Calculated properties

N on Si's site near the interface of pseudomorphic Si0.75Ge0.25 on Si(001), 0.3 Å on the Si side of interface 1, site bonded to 4 Si atoms | TASK (remark: one site in one model; one charge is only metastable; the same calculation in HSE06 missed its lab check) | energy of the +1/0 transition level relative to the valence-band edge of Si0.75Ge0.25 -0.14 eV
silicon vacancy near the interface between SiO2 and Si0.75Ge0.25(110) strained to the Si lattice, at a depth of 2.9 Å in the Si0.75Ge0.25 from interface 1, with 2 Ge + 2 Si as nearest neighbors | TASK (remark: one site in one model; a metastable level in HSE06; the carrier is trapped on other atoms nearby; the same calculation in HSE06 missed its lab check) | energy of the -1/-2 transition level relative to the valence-band edge of Si0.75Ge0.25 0.47 eV